With transition-state theory on RPBE//r2SCAN+rVV10, we obtain for the etch step (*O)SiF3 + CHF3(g) → *OCHF2 + SiF4(g) (CHF3 breaking the last Si-O back bond; once the site has reacted with 2 HF) on amorphous SiO2 with 4.1 F per nm² (at the Si that starts bonded to F at 1.56, F at 1.57, F at 1.57 and O at 1.60 Å, whose 1.60 Å bond breaks, 1.45 nm² cell) (remark: r2SCAN+rVV10 missed its lab check on barriers; a lower path may exist; one patch of a glass that a learned potential made; one site of one small amorphous model; the surface is metastable, as it has a lower form) a log10 of the elementary-step rate per free surface site in s⁻¹ from the gas at p = 1 Torr and T = 25 °C of -64.3, a log10 of the elementary-step rate per free surface site in s⁻¹ from the gas at p = 1 Torr and T = 250 °C of -36.3 and a log10 of the elementary-step rate per free surface site in s⁻¹ from the gas at p = 1 Torr and T = 600 °C of -21.2.